| crystal | symmetry | system | theory | remark | result |
|---|---|---|---|---|---|
| ordered Hf0.5Zr0.5O2 | #7 | complex formed by a W-for-Hf substitution and an Al-for-Hf substitution, polar orthorhombic phase, Hf and Zr in alternate (001) planes, charge -1, spin 1, about C1 symmetry, nucleus: W with 7 O at 1.98 to 2.31 Å, part of the defect and with the most spin | HSE06 | transition-metal guests' couplings missed their lab check; much of the isotropic part may be the PAW potential's error; the PAW potential made test molecules' isotropic parts too large; the orbital term is left out, and may be large; the isotropic part lacks core polarization; in a test radical the isotropic part was over 25% off the all-electron value | isotropic hyperfine parameter a for ¹⁸³W -184 MHz |
| In-Ga-Zn oxide (amorphous, 1:2:1 metal atomic ratio) | - | O atom (bonded to 3 Ga and 1 Zn at 1.85 to 2.14 Å), quenched sample no. 7, free of defects | r2SCAN | such values missed their lab check; a learned potential made the glass | oxygen-17 quadrupolar coupling C_Q -2.32 MHz; EFG tensor asymmetry 0.59 |